DFT results

Q: What does DFT-PBEsol give for monoclinic W3CrO12 (#8) (pressurized to 5 GPa)?
A: The atomic volume is 13.2 Å^3/atom.